Compound	Symmetry	System	Method	Remark	Highest zone-center phonon frequency [cm⁻¹]
BiSbSe₄	Cmcm	-	DFT-PBEsol	without LO-TO splitting	254
Os₄Cu₃CaO₁₂	Im3̄	-	MACE-MPA-0 (machine-learned potential)	without LO-TO splitting	549
NiAs-type MoN	-	uniaxial strain ∥ [0001]: +0.5%	MACE-MPA-0 (machine-learned potential)	without LO-TO splitting	373
MnNd₂O₄	I4/mmm	-	SevenNet-0 (machine-learned potential)	doubtful: it relaxed to a cell whose proportions differ from the given one's by over 8%; without LO-TO splitting	459